1. (11-20) BeGeAs2 surface (#160), 7.7 Å thick layer: DFT (PBE) average nearest-neighbour interatomic distance 2.291 Å, film thickness (nucleus to nucleus) 6.269 Å, minimum interatomic distance 2.191 Å
2. Si2GeSn (#187), substitutional antimony impurity at the tin site (Sb_Sn), substitution level 1/8: DFT (PBEsol) a 4.062 Å, lattice parameter c 13.39 Å, average distance from the dopant site to its 4 nearest neighbors 2.619 Å, lattice volume change on a per-atom basis 0.171 %
3. graphite (C) (P63/mmc), sheet, 1 layer: rev-vdW-DF2 cleavage energy E_cl 0.37 J/m2
4. (100) HfZrO4 surface (#59), 7.1 Å thick layer: DFT (PBEsol) average nearest-neighbour interatomic distance 2.006 Å, film thickness (nucleus to nucleus) 5.708 Å, minimum interatomic distance 1.979 Å
5. cuprostibite (Cu2Sb), substitutional tin impurity at the antimony site (Sn_Sb), 12.5% Sn-doped: r2SCAN meta-GGA a 3.992 Å, lattice parameter c 6.067 Å, average distance from the dopant site to its 9 nearest neighbors 2.755 Å, lattice volume change on a per-atom basis -0.316 %
6. WMoTeSe3, atomically thin sheet: HSE06@PBE calculated bandgap 1.88 eV
7. (010) CoNiCu surface (#44), 3.6 Å thick layer: DFT (PBEsol) (remark: doubtful: it includes the strain energy of another functional's geometry) specific surface energy 2.79 J/m2
8. Sc2Nb2Al3GaSb4 (Cm): DFT (PBE) calculated bandgap 0.00 eV
9. ZnSiCl6, sheet: DFT (PBEsol) average electron effective mass 2.46 m_0
10. MgFeF4, (100) film, about 10 Å thick ({110} on the underlying tetragonal axes), with Cl for the outermost F: revPBE maximum site-projected spin moment 3.703 μB
11. Ta2MoCo (Fm-3m): MACE-MPA-0 (machine-learned potential) (remark: without LO-TO splitting) highest-frequency Γ mode without LO–TO splitting 230 cm⁻¹
12. InGa2Al3Sb6 (#5): PBE+D3 hole conductivity effective mass (directional harmonic mean) 0.068 m_0
13. CoRu (R-3m), (11-20) surface, 9.0 Å film: DFT (PBEsol) work function Φ 4.50 eV
14. HfZr2TiSe8 (#10), atomically thin sheet, 1 monolayer: rev-vdW-DF2 IP 5.55 eV
15. PdNiGe2 (Pmm2), (110) surface, 4.8 Å film: r2SCAN meta-GGA work function Φ 4.69 eV
16. MoSeTe (#186), atomically thin sheet, 1 monolayer: r2SCAN+rVV10 (remark: doubtful) E_vac − E_CBM 4.30 eV